First-principles data

* first transition state in the aqueous cleavage of the In-O bond of In(OH)2(H2O)-OSn(OH)3 (a cluster model of an oxide of In, Ga, Zn or Sn, such as IGZO or ITO) by H2O2 (keeping its O-O bond), 3 further explicit waters, etchant at 1 mol/L, a path on which the metal first binds the new group; at this point: In-O forms: B3LYP-D4/C-PCM ∠(incoming group···central atom–leaving group) 86 deg